Simulation summary

* Ba2CaUO6 (space group P21/c): TASK theoretical band gap 2.68 eV
* rhombohedral Sr₃PbNiO₆ (strontium lead nickel oxide) (space group R3̄c, #167): HSE06 theoretical band gap 2.13 eV
* triclinic TiAl₂Ca₃Si₃O₁₃F₂ (space group P1̄, #2): HSE06 theoretical band gap 4.89 eV
* triclinic Ba₃La₈PdF₃₂ (barium lanthanum palladium fluoride) (space group P1, #1): PBE0 theoretical band gap 4.69 eV
* monoclinic Mg₂TaN₃ (magnesium tantalum nitride) (space group C2/m, #12): r2SCAN theoretical band gap 1.54 eV
* monoclinic Cu₂HgSe₃ (copper mercury selenide) (space group Cc, #9): r²SCAN+rVV10 theoretical band gap 0.00 eV
* orthorhombic perovskite NbSrO₃: r²SCAN+rVV10 theoretical band gap 0.00 eV
* monoclinic Sc₈PbSi₇O₂₈ (space group Cm, #8), NM calculation: r²SCAN0 theoretical band gap 6.35 eV